DFT-r2SCAN run on Cu2Si9P5 [Pmm2, #25] finished: V/N = 18.7 Å³/atom
PBE, averaged at 300 K run on lead(II) oxide [R-3, #148] finished: mean hole effective mass m_h* = 1.557 mₑ
DFT-PBEsol run on Ni3ZnGaGe [P-6m2] finished: phonon-limited resistivity along the most conductive direction at 300 K = 3.07 uOhm cm, maximum-to-minimum directional resistivity ratio = 9.44, electrical resistivity of a square nanowire 8 nm wide at 300 K = 6.3 uOhm cm
r2SCAN, from the Fermi surface run on KAg6BiO8 [Pm-3, #200] finished: average Drude plasma frequency = 2.81 eV
DFT-r2SCAN run on CuAuS [Cmme, #67] (remark: without LO-TO splitting) finished: ω_max(Γ) = 451 cm⁻¹
r2SCAN+rVV10 run on KPt2As2 [C2/m, #12] finished: net spin moment = 0.00 μ_B/atom
DFT-r2SCAN run on AgHg4 [Im-3m, #229] finished: formation energy per atom = 0.07 eV atom⁻¹
DFT-r2SCAN run on Th5SbTe4 [I4/m] finished: bandwidth of hyperbolic dispersion = 0.00 eV, CIELAB chroma C*_ab = 14, L* = 63, a* value = 11, b* component in CIE L*a*b* color space = 8, plasma energy (minimum over polarisation directions) = 4.97 eV